Calculated properties

Calculations on AuInSe2 [P3m1, trigonal] with optB88-vdW yield a volume of 29.1 Å³ per atom.
With PBEsol, we obtain for NbWAl10 [R-3, rhombohedral] (+1% strain applied along the [0001] axis) a volume of 15.7 Å³ per atom.
With PBEsol, we obtain for ordered Ti0.5Zr0.5O2 [Pmn2_1, orthorhombic] a volume of 11.5 Å³ per atom.
With PBE+U, we obtain for Sr3IrFeO6 [R-3c] a volume of 13.8 Å³ per atom.
With PBE, we obtain for ErNiAl4 [Cmcm, orthorhombic] a volume of 17.1 Å³ per atom.
With MACE-MPA-0 (machine-learned potential), we obtain for Zr4NbN5 [R-3m] a volume of 12.0 Å³ per atom.
With LDA, we obtain for HgZnTe2 [P3m1] (+1% uniaxial strain along [0001]) a volume of 29.9 Å³ per atom.
Calculations on Pb2PH [P3m1, trigonal] with PET-OMat-S (machine-learned potential) yield a volume of 25.8 Å³ per atom.